Within PBE0@PBE, monoclinic SnWO5 in Pm (biaxially strained by +0.5% in the (001) plane) is found to have a calculated energy band gap of 2.8 eV.
An isolated sheet of HfSnSe4 was studied in optB86b-vdW, where its density of states N(E) averaged over approximately EF ± 0.2 eV equals 0.205 states/eV per atom.
trigonal InGaAl4N6 in P3m1 was studied in DFT-LDA (remark: doubtful: it includes the strain energy of another functional's geometry), where its formation energy per atom equals -1.3 eV/atom.
monoclinic ordered CuIn0.5Al0.5O2 in C2/m (biaxially strained by +1% in the (001) plane) was studied in RPBE, where its strain-induced change in total energy equals 1.968 meV per atom and its average in-plane stress (tensile positive) equals 2.469 GPa.
Within DFT (PBEsol), orthorhombic cobalt tetraphosphide (CoP4) in Immm (external pressure of 3 GPa) is found to have a mean atomic volume of 14 A^3/atom.
maricite sodium manganese orthophosphate was studied in DFT (PBEsol) (remark: not the ground state), where its electron effective mass equals 1.15 m_e.
orthorhombic MoReS2Te2 in Imm2 (biaxially strained by +3% in the (001) plane) was studied in PET-OMAD-S (machine-learned potential), where its mean atomic volume equals 22 A^3/atom.
Within DFT (PBEsol), tetragonal ordered Zr0.5Ti0.5N in P4/mmm (-2.4% (001) biaxial strain, out-of-plane dimension fixed) is found to have an average distance from each atom to its closest neighbor of 2.153 angstrom, a distance from zirconium to the closest atom in its first coordination shell of 2.153 angstrom and a maximum first-shell Zr–neighbour separation r_max of 2.200 angstrom.